We ran r2SCAN on HSE06 geometries on a substitutional Ti impurity at the La site in A-type La₂O₃ (charge 0, spin 1/2, about Cs symmetry, nucleus: O with 1 Ti at 2.03 Å and 3 La at 2.45 to 2.51 Å, 2.03 Å from the atom with the most spin) (remark: in a test radical the isotropic part was over 25% off the all-electron value) and found that its a_iso(¹⁷O) is -2.25 MHz and its axial component of the ¹⁷O hyperfine tensor, (A∥ − A_iso)/2 is -4.51 MHz. When a complex of a substitutional C impurity at the Al site and a substitutional Y impurity at the Al site in α-Al₂O₃ (space group R3̄c) (charge +2, spin 1/2, about C1 symmetry, nucleus: O with 3 Al at 1.82 to 2.01 Å, with the most spin) is calculated with PBEsol on HSE06 geometries, the a_iso(¹⁷O) is -20.9 MHz, the axial component of the ¹⁷O hyperfine tensor, (A∥ − A_iso)/2 is -76.1 MHz, the ¹⁷O quadrupole coupling constant is -6.98 MHz and the site spin magnetisation (Voronoi-cell integration) is 0.483 electrons. When a complex of a substitutional Al impurity at the Ge site and a substitutional P impurity at the Ge site in quartz-type GeO₂ (charge +1, spin 1/2, about C1 symmetry, nucleus: O with 1 Al at 1.69 Å and 1 Ge at 1.72 Å, 2.73 Å from the atom with the most spin) is calculated with DD-PBE0 on HSE06 geometries (remark: HSE06, which gave the structure, may spread the hole too far), the a_iso(¹⁷O) is -2.39 MHz, the axial component of the ¹⁷O hyperfine tensor, (A∥ − A_iso)/2 is -6.70 MHz, the ¹⁷O quadrupole coupling constant is -6.04 MHz and the site spin magnetisation (Voronoi-cell integration) is 0.036 electrons. When La on Hf's site next to Nb on Hf's site in monoclinic HfO2 (space group P21/c) (charge +1, spin 1/2, about C1 symmetry, nucleus: O with 1 O at 2.09 Å and 4 Hf at 2.20 to 2.50 Å, with the most spin) is calculated with HSE06 hybrid DFT, the a_iso(¹⁷O) is -74.6 MHz, the axial component of the ¹⁷O hyperfine tensor, (A∥ − A_iso)/2 is -77.3 MHz, the ¹⁷O quadrupole coupling constant is -7.34 MHz, the ηQ is 0.05, the site spin magnetisation (Voronoi-cell integration) is 0.474 electrons and the s contribution to the site's PAW-sphere spin magnetisation is 0.012 electrons. When Cl on O's site next to Ta on Zr's site in monoclinic ZrO2 (space group P21/c) (charge 0, spin 1, on the O site with 3 Zr at a mean 2.09 Å, about C1 symmetry, nucleus: O with 2 Zr at 2.05 to 2.08 Å and 1 Ta at 2.14 Å, 2.14 Å from the atom with the most spin) is calculated with DD-PBE0 on HSE06 geometries, the a_iso(¹⁷O) is 2.43 MHz, the axial component of the ¹⁷O hyperfine tensor, (A∥ − A_iso)/2 is 1.34 MHz, the ¹⁷O quadrupole coupling constant is -2.07 MHz and the site spin magnetisation (Voronoi-cell integration) is 0.067 electrons. We ran DD-PBE0 on HSE06 geometries on a substitutional C impurity at the O site in rutile SnO₂ (space group P4₂/mnm) (charge +3, spin 1/2, about C1 symmetry, nucleus: O with 3 Sn at 2.03 to 2.12 Å, 2.75 Å from the atom with the most spin) (remark: this charge is never the stable one; a lower, rearranged state exists) and found that its a_iso(¹⁷O) is -25.4 MHz, its axial component of the ¹⁷O hyperfine tensor, (A∥ − A_iso)/2 is -9.39 MHz, its ¹⁷O quadrupole coupling constant is 6.41 MHz and its site spin magnetisation (Voronoi-cell integration) is 0.056 electrons. We ran HSE06 hybrid DFT on Hf on Si's site next to interstitial Cu in alpha-quartz SiO2 (space group P3221) (charge 0, spin 1/2, about C1 symmetry, nucleus: O with 2 Si at 1.63 to 1.64 Å and 1 Cu at 2.14 Å, 2.14 Å from the atom with the most spin) (remark: this charge is never the stable one) and found that its a_iso(¹⁷O) is -27.5 MHz, its axial component of the ¹⁷O hyperfine tensor, (A∥ − A_iso)/2 is -2.23 MHz, its ¹⁷O quadrupole coupling constant is -5.19 MHz, its ηQ is 0.62, its site spin magnetisation (Voronoi-cell integration) is 0.019 electrons and its s contribution to the site's PAW-sphere spin magnetisation is 0.003 electrons. We ran HSE06 hybrid DFT on a complex of a substitutional Mg impurity at the Ga site and a substitutional N impurity at the O site in monoclinic Ga₂O₃ (charge +3, spin 1/2, on the O site with 3 Ga at a mean 1.91 Å and the Ga site with 6 O at a mean 2.00 Å, about C1 symmetry, nucleus: O with 1 N at 1.34 Å and 2 Ga at 2.03 to 2.25 Å, 1.34 Å from the atom with the most spin) and found that its a_iso(¹⁷O) is -14.8 MHz, its axial component of the ¹⁷O hyperfine tensor, (A∥ − A_iso)/2 is -26.5 MHz, its ¹⁷O quadrupole coupling constant is -11.7 MHz, its ηQ is 0.59, its site spin magnetisation (Voronoi-cell integration) is 0.139 electrons and its s contribution to the site's PAW-sphere spin magnetisation is 0.002 electrons. We ran r2SCAN on HSE06 geometries on a complex of a substitutional Ti impurity at the Hf site and H at an interstitial site in ordered Hf₀.₅Zr₀.₅O₂ (space group Pc) (polar orthorhombic phase, Hf and Zr in alternate (001) planes, charge -2, spin 1/2, about C1 symmetry, nucleus: O with 1 Hf at 2.02 Å, 1 Ti at 2.12 Å and 1 Zr at 2.13 Å, 2.12 Å from the atom with the most spin) (remark: in a test radical the isotropic part was over 25% off the all-electron value) and found that its a_iso(¹⁷O) is -0.43 MHz and its axial component of the ¹⁷O hyperfine tensor, (A∥ − A_iso)/2 is -2.01 MHz. When a complex of a substitutional Ca impurity at the Y site and a substitutional N impurity at the O site in C-type Y₂O₃ (charge +1, spin 1/2, on the Y site with 6 O at a mean 2.28 Å, about C1 symmetry, nucleus: O with 4 Y at 2.22 to 2.35 Å, 3.01 Å from the atom with the most spin) is calculated with HSE06 hybrid DFT, the a_iso(¹⁷O) is -1.89 MHz, the axial component of the ¹⁷O hyperfine tensor, (A∥ − A_iso)/2 is -1.35 MHz, the site spin magnetisation (Voronoi-cell integration) is 0.007 electrons and the local p-channel spin population (PAW-sphere projection) is 0.005 electrons. When a complex of a substitutional F impurity at the O site and a substitutional Mg impurity at the Ti site in rutile (TiO₂) (charge 0, spin 1/2, about C1 symmetry, nucleus: O with 3 Ti at 1.93 to 2.00 Å, 2.71 Å from the atom with the most spin, mean of 2 alike) is calculated with PBEsol on HSE06 geometries (remark: this charge is never the stable one), the a_iso(¹⁷O) is -2.59 MHz, the axial component of the ¹⁷O hyperfine tensor, (A∥ − A_iso)/2 is -6.16 MHz, the ¹⁷O quadrupole coupling constant is 0.86 MHz and the site spin magnetisation (Voronoi-cell integration) is 0.038 electrons. When a complex of a substitutional B impurity at the Mg site and a substitutional Na impurity at the Mg site in MgO (charge -1, spin 1/2, about Cs symmetry, nucleus: O with 6 Mg at 2.05 to 2.12 Å, 4.2 Å from the atom with the most spin, mean of 2 alike) is calculated with DD-PBE0 on HSE06 geometries, the a_iso(¹⁷O) is -5.45 MHz, the axial component of the ¹⁷O hyperfine tensor, (A∥ − A_iso)/2 is -0.35 MHz, the ¹⁷O quadrupole coupling constant is -0.25 MHz and the site spin magnetisation (Voronoi-cell integration) is 0.003 electrons.